Computed values

Task: estimate the r2SCAN+rVV10 result for ThZr2S6 (P31m).
Answer: net magnetic moment μ 0.00 μB/atom

Task: estimate the r²SCAN result for K$_2$TaTcO$_5$F (#65).
Answer: net magnetic moment μ 0.00 μB/atom

Q: What does r2SCAN+rVV10 give for Nb$_3$As$_4$ (#166)?
A: The net magnetic moment μ is 0.00 μB/atom.

Q: What does r2SCAN+rVV10 give for MoSe$_3$ (molybdenum triselenide) (#4)?
A: The net magnetic moment μ is 0.00 μB/atom.